Simulation summary

At the HISS level, Te substituting for S (site 2 of 2) in a sheet of ZrS2I2 (1 in 12) shows an electron affinity χ of 4.32 eV. At the HISS level, a neutral Br vacancy in a sheet of YHBrI (36-atom cell) (remark: doubtful) shows an electron affinity χ of 3.04 eV. At the DFT-PBEsol level, a (11-20)-oriented KAsSeO6 surface (P312) (4.8 Å thin film) shows an electron affinity χ of 4.19 eV. According to DFT (LDA), a (110)-oriented pyrite-type ruthenium disulfide surface (Pa-3) (7.9 Å thin film) has an electron affinity χ of 4.86 eV. According to r²SCAN+D4, a (11-20)-oriented UBi2O6 surface (P-3m1) (7.7 Å thin film) has an electron affinity χ of 3.67 eV. According to DFT-PBEsol, a (100)-oriented alpha-LiNbWO6 surface (4.7 Å thin film) has an electron affinity χ of 4.11 eV. According to rVV10, a sheet of CoCl3 (P-31m) (4 layers) has an electron affinity χ of 5.72 eV. At the DFT-PBEsol level, the (001) surface of SnGeO4 (C2/m) (14.8 Å film) shows an electron affinity χ of 5.97 eV. At the DFT-PBEsol level, a (001)-oriented H2InPO5 surface (P-1) (13.0 Å thin film) shows an electron affinity χ of 4.10 eV. At the HISS+SOC level, a freestanding sheet of La2PbI2 (P-3m1) (3 layers thick) shows an electron affinity χ of 4.07 eV. According to DFT-PBEsol, the (001) surface of CaZnO2 (Pnma) (5.3 Å film) has an electron affinity χ of 3.28 eV. At the OFR2 level, a (100)-oriented PoGa2Se4 surface (I4/m) (11.3 Å thin film) shows an electron affinity χ of 4.56 eV. According to rMS-RPBEl, the (001) surface of Ca2MgS3 (Immm) (11.6 Å film) has an electron affinity χ of 1.24 eV. At the DFT (LDA) level, the (110) surface of GeTe2 (I-42d) (20.5 Å film) shows an electron affinity χ of 4.89 eV. According to HSE12, the (010) surface of Sr2CdSb2 (Cmc21) (8.8 Å film) has an electron affinity χ of 2.01 eV. At the PBEsol+D3(BJ) level, a freestanding sheet of Si2Te2I (P-1) (4 layers thick) shows an electron affinity χ of 3.12 eV. At the DFT-PBEsol level, a (10-10)-oriented PbSnSSe surface (R-3m) (6.0 Å thin film) shows an electron affinity χ of 4.18 eV. According to r²SCAN+rVV10, a sheet of PbSnTe2 (Amm2) (2 layers) (remark: doubtful) has an electron affinity χ of 3.22 eV. According to DFT-r2SCAN, the (100) surface of CdHgS2 (Pna21) (14.3 Å film) has an electron affinity χ of 4.80 eV. At the optB88-vdW level, the (001) surface of ZnAs2 (P21/c) (3.9 Å film) shows an electron affinity χ of 4.59 eV. At the DFT-r2SCAN level, a (11-20)-oriented thallium arsenic selenide surface (R3m) (14.7 Å thin film) shows an electron affinity χ of 3.47 eV. According to DFT (LDA), a (010)-oriented Ga3NP2 surface (Imm2) (16.4 Å thin film) has an electron affinity χ of 5.13 eV. According to rev-vdW-DF2, a (100)-oriented Sr2HfS4 surface (Pbam) (18.2 Å thin film) has an electron affinity χ of 3.90 eV. At the mTASK level, a (0001)-oriented trigonal Na3InCl6 surface (12.4 Å thin film) shows an electron affinity χ of 3.17 eV.